First-principles data

Crystal; Case; Functional; Remark; Lower bound on log10(r_uptake on Co(0001) / r_uptake on Si3N4) at 250 °C; Lower bound on log10(r_uptake on Co(0001) / r_uptake on Si3N4) at 400 °C; Lower bound on log10(r_uptake on Co(0001) / r_uptake on Si3N4) at 550 °C; Upper limit of the log10 uptake-rate ratio Co(0001)/Si3N4 at 250 °C; Upper limit of the log10 uptake-rate ratio Co(0001)/Si3N4 at 400 °C; Upper limit of the log10 uptake-rate ratio Co(0001)/Si3N4 at 550 °C
bare Co(0001) versus amorphous Si3N4 with 4.3 NH2 and 4.3 NH per nm²; initial uptake of MoF6 with no inhibitor, precursor at 10 Pa; transition-state theory on rev-vdW-DF2//r²SCAN+rVV10 (no better than guessing on published processes); "this method missed its lab check on sticking probabilities; first steps on ideal surfaces, not a film's selectivity; one patch of a glass that a learned potential made; the limits are for a further step that takes 1 s or no time; the slab has a lower form; this approach missed its lab check on selectivity; uptake on Co(0001) may be too high"; -1.7; -3.9; -5.2; 2.2; 2.6; 2.7